Simulation summary

compound  case  method  remark  result
amorphous SiO2 with 4.1 OH per nm²  reaction O-H* + SiMe(NMe2)3 → O-SiMe(NMe2)2* + HNMe2 (SiMe(NMe2)3 = tris(dimethylamino)(methyl)silane), 1.45 nm² cell  r2SCAN+rVV10  one patch of a glass that a learned potential made; the slab has a lower form  d(Si–O) of the new bond in the product 1.70 Å
dimer-reconstructed Si(100)-(2×1) surface with each dimer atom capped by one H  etch step (*O)(*Si)(*SiH)SiH + H2O2(g) → (*O)(*Si)SiH(OH) + *SiH(OH) (H2O2 breaking the Si-Si dimer bond; O inserted in one of its back bonds), 1.18 nm² cell  r2SCAN+rVV10  -  length of the new Si-O bond in the product (shorter of two) 1.62 Å; length of the new Si-O bond in the product (longer of two) 1.67 Å